Al₄Sb₃As in No. 186 by r2SCAN+rVV10 => crystallographic density D_x 4.14 g/cm3, decomposition energy (negative if stable) 24 meV atom⁻¹, cohesive energy per atom 3.61 eV/atom
InTi₃N₂ in No. 194 by r2SCAN meta-GGA => bulk modulus K 178 GPa
Sr₂LaCuNi₂Mo₂O₁₂ in No. 4 by r2SCAN+U => bulk modulus K 140 GPa
half-Heusler ScPtSb in No. 216 by HSEsol => magnetic moment 0.0 μ_B/atom
CsHf₂₀HTe₈ in No. 6 by r2SCAN+rVV10 => shear modulus 22 GPa, modulus of elasticity 56 GPa
YZr₅GeN₂Te in No. 59 by r2SCAN meta-GGA => magnetic moment 0.0 μ_B/atom
Cu₂Se in No. 96 by r2SCAN meta-GGA => crystallographic density D_x 6.98 g/cm3, decomposition energy (negative if stable) 64 meV atom⁻¹, cohesive energy per atom 3.53 eV/atom; vs experiment: Cu2Se (cubic C1, Fm-3m): density = 6.84 g/cm³; Cu2Se (phase not stated): cohesive energy = 3.34 eV per atom (heats of formation)
MgSbTe₂I in No. 166 by r2SCAN+rVV10 => mean atomic volume 32 Å^3/atom
OsO2 in P42/mnm, face: (0 0 1) by r2SCAN meta-GGA => area fraction of {001} facets in the Wulff shape 0.0 %
YSAG (Y₃Sc₂Al₃O₁₂) by r2SCAN meta-GGA => calculated energy gap 5.0 eV; vs experiment: band gap = 6.0 eV (garnet, 298 K)
Ba₂La₈Al₂Sb₂O₃ in No. 123 by r2SCAN+rVV10 => ΔE_f -1.6 eV/atom
Na₂TlInS₄ in No. 10 by r2SCAN meta-GGA => crystallographic density D_x 4.74 g/cm3, decomposition energy (negative if stable) 6 meV atom⁻¹, cohesive energy per atom 3.20 eV/atom
Ca₂Ti₃Ge₄ in No. 14 by GGA-PBEsol => ΔE_f -0.7 eV/atom
MgZrS₃ in No. 148 by r2SCAN meta-GGA => electronic contribution to the dielectric constant from r2SCAN 7.19
Ni₇Al₂O₁₀ in No. 2 by r2SCAN+U => decomposition energy (negative if stable) 70 meV atom⁻¹
defect chalcopyrite ZnIn₂Se₄ by HSE06 hybrid DFT => calculated smallest direct gap 1.95 eV, calculated energy gap including spin-orbit interaction 1.80 eV; vs experiment: smallest direct gap = 1.82 eV (thiogallate, 300 K, optical), band gap = 1.82 eV (defect chalcopyrite, photoelectric)